Simulation summary

With PBEsol ΔSCF on r²SCAN geometries, we obtain for a nearest-neighbor Sb_Sn–V_Sn pair in cassiterite (SnO2) (charge -3, atom: Sb with 6 O at 1.89 to 2.07 Å, part of the defect) (remark: such values missed their lab check, which had only other elements) a Sb 3d core-level shift with respect to Sb_Sn in the +1 charge state of -1.82 eV. With HSE06 ΔSCF on r²SCAN geometries, we obtain for Sb on N's site in beta-Si3N4 [P63/m] (charge -2, on the N site with 3 Si at 1.73 to 1.74 Å, atom: Sb with 5 Si at 2.37 to 2.99 Å and 4 N at 2.71 to 2.99 Å, part of the defect) (remark: such values missed their lab check, which had only other elements) a Sb 3d core-level shift with respect to Sb_Si in the +1 charge state of -5.85 eV. Calculations on the point defect Sb_La in hexagonal La2O3 [P-3m1, no. 164] (charge -2, on the O site with 4 La at 2.37 to 2.45 Å, atom: Sb with 3 O at 2.17 to 2.30 Å, part of the defect) with PBEsol ΔSCF on r²SCAN geometries (remark: such values missed their lab check, which had only other elements) yield a Sb 3d core-level shift with respect to Sb_La in the +2 charge state of -1.95 eV. With PBEsol ΔSCF on r²SCAN geometries, we obtain for a nearest-neighbor Sb_Si–Te_Si pair in Si (charge +1, atom: Sb with 3 Si at 2.55 Å and 1 Te at 3.27 Å, part of the defect) (remark: such values missed their lab check, which had only other elements; one k-point can split like atoms by about 0.3 eV) a Sb 3d core-level shift with respect to Sb_Si in the +1 charge state of -0.80 eV. With HSE06 ΔSCF, we obtain for a Sb atom (bonded to 4 Ga at 2.63 to 2.67 Å; 8.1 Å into the GaSb from the interface) in a stack of Al2O3/GaSb(001) stack (Ga-terminated substrate) (remark: atoms' shifts narrowly missed their lab check; one small model of the interface) an antimony 3d binding energy minus its average over the interior of the GaSb of 0.00 eV. With PBEsol ΔSCF on r²SCAN geometries, we obtain for a nearest-neighbor Ga_Si–Sb_Si pair in zincblende SiGe [F-43m, no. 216] (an ordered alloy, charge 0, atom: Sb with 4 Ge at 2.61 to 2.62 Å, part of the defect) (remark: such values missed their lab check, which had only other elements; one k-point can split like atoms by about 0.3 eV) a Sb 3d core-level shift with respect to Sb_Si in the +1 charge state of -0.28 eV. With PBEsol ΔSCF on r²SCAN geometries, we obtain for the point defect Sb_B in cubic BAs (charge 0, atom: Sb with 4 As at 2.51 to 2.66 Å, part of the defect) (remark: such values missed their lab check, which had only other elements) a Sb 3d core-level shift with respect to Sb_B in the +2 charge state of -1.76 eV. With PBEsol ΔSCF on r²SCAN geometries, we obtain for the point defect Sb_Zr in baddeleyite (ZrO2) (charge -1, atom: Sb with 7 O at 2.04 to 2.60 Å, part of the defect) (remark: such values missed their lab check, which had only other elements) a Sb 3d core-level shift with respect to Sb_Zr in the +1 charge state of -1.66 eV. Calculations on the point defect Sb_N in GaN (charge 0, atom: Sb with 4 Ga at 2.37 to 2.38 Å, part of the defect) with r²SCAN ΔSCF (remark: such values missed their lab check, which had only other elements) yield a Sb 3d core-level shift with respect to Sb_Ga in the +2 charge state of -4.64 eV, an initial-state contribution to the Sb 3d core-level shift relative to substitutional Sb on the Ga site in charge state +2 of -4.30 eV and a Sb 3d XPS shift due to final-state effects (referenced to antimony substituting for gallium in the +2 charge state) of -0.34 eV. With HSE06 ΔSCF on r²SCAN geometries, we obtain for the point defect Sb_Al in α-Al2O3 (charge 0, atom: Sb with 6 O at 2.12 to 2.25 Å, part of the defect) (remark: such values missed their lab check, which had only other elements) a Sb 3d core-level shift with respect to Sb_Al in the +2 charge state of -2.74 eV.